## orthorhombic Hf0.5Zr0.5O2 between TiN(111) electrodes with 5.6 more O per nm², N on O's site (4.0 Å into the orthorhombic Hf0.5Zr0.5O2 from the electrode's outer plane that the polarization points towards; nearest its centre are N at 0.0 Å, Hf at 2.0 Å and Zr at 2.1 Å) in a stack
PBEsol on r²SCAN geometries results
remark: atoms' shifts narrowly missed their lab check; one small model of the interface; the oxide has a head-to-head domain wall
initial-state Hf 4f binding-energy shift caused by the defect (one atom 2.0 Å from the defect's centre): -0.31 eV
initial-state Zr 3d binding-energy shift caused by the defect (one atom 2.1 Å from the defect's centre): -0.22 eV
initial-state Hf 4f binding-energy shift caused by the defect (one atom 2.1 Å from the defect's centre): -0.27 eV
initial-state Zr 3d binding-energy shift caused by the defect (one atom 2.4 Å from the defect's centre): 0.02 eV
initial-state O 1s binding-energy shift caused by the defect (one atom 2.5 Å from the defect's centre, the lower in value of 2 sorts there): -0.22 eV
initial-state O 1s binding-energy shift caused by the defect (one atom 2.5 Å from the defect's centre, the higher in value of 2 sorts there): -0.08 eV